LiBa2LaTe4 in P2/m; r2SCAN+rVV10; enthalpy of formation -1.8 eV/atom
MgMn2AsO4 in C2/c; r2SCAN+U; enthalpy of formation -1.7 eV/atom
Zr2CoRu in Fm-3m; DFT (r2SCAN); enthalpy of formation -0.5 eV/atom
Nd3CoAlS7 in P63; DFT (r2SCAN); enthalpy of formation -1.8 eV/atom
RbNaNi2Cl8 in R-3; r2SCAN+U+rVV10; enthalpy of formation -1.1 eV/atom
Tl2HgNpI6 in R3; r2SCAN+U; enthalpy of formation -0.8 eV/atom
LiSr2InI6 in R3; r2SCAN+rVV10; enthalpy of formation -1.5 eV/atom
Ba2PdZn6Al in R-3m; DFT (r2SCAN); enthalpy of formation -0.3 eV/atom
CaMgZn2H8 in P-3; DFT (r2SCAN); enthalpy of formation -0.2 eV/atom
KGaTe2 in C2/c; r2SCAN+rVV10; enthalpy of formation -0.8 eV/atom
C11H7ClO3 in P-1; r2SCAN+rVV10; enthalpy of formation -0.3 eV/atom
NpTe2 in P4/nmm; r2SCAN+rVV10; enthalpy of formation -1.2 eV/atom
TiZn3Ga3 in R-3m; DFT (r2SCAN); enthalpy of formation -0.2 eV/atom
Sr2MnN2 in C2/m; DFT (r2SCAN); enthalpy of formation -0.8 eV/atom
Cs4ICl3 in Cmmm; r2SCAN+rVV10; enthalpy of formation -2.1 eV/atom
RbBiF6 in P42/mcm; DFT (r2SCAN); enthalpy of formation -2.4 eV/atom
CoInZrS3 in Cmcm; DFT (r2SCAN); enthalpy of formation -1.1 eV/atom
C14 Nb2Ni3Si; DFT (r2SCAN); enthalpy of formation -0.5 eV/atom
Ba2Pd4CuSn3 in P-4m2; DFT (r2SCAN); enthalpy of formation -0.6 eV/atom
H2SO5 in Pbca; r2SCAN+rVV10; enthalpy of formation -0.9 eV/atom
AuIn2PuO8 in C2/m; r2SCAN+U; enthalpy of formation -1.6 eV/atom
Hf4C2SbAs in P-6m2; DFT (r2SCAN); enthalpy of formation -1.0 eV/atom
Tl2InBr3 in R-3c; r2SCAN+rVV10; enthalpy of formation -0.8 eV/atom
XeTe4O4F20 in P-1; r2SCAN+rVV10; enthalpy of formation -1.8 eV/atom
NaAuO in I4/mmm; DFT (r2SCAN); enthalpy of formation -0.9 eV/atom
La4Pt2Ag5 in P2/m; DFT (r2SCAN); enthalpy of formation -0.6 eV/atom
Sr3Sn2As4 in P21/c; r2SCAN+rVV10; enthalpy of formation -1.0 eV/atom
Cu5Ga in C2/m; DFT (r2SCAN); enthalpy of formation -0.1 eV/atom
K2Mo3O10 in C2/c; DFT (r2SCAN); enthalpy of formation -2.2 eV/atom
NiReF6 in P-1; r2SCAN+U+rVV10; enthalpy of formation -2.1 eV/atom
NiSn in Pbam; DFT (r2SCAN); enthalpy of formation -0.2 eV/atom; vs measured: NiSn (phase not stated): formation enthalpy = -62.7 kJ/mol (298 K)
Rb3Ce3ZrSe8 in R-3m; r2SCAN+rVV10; enthalpy of formation -1.9 eV/atom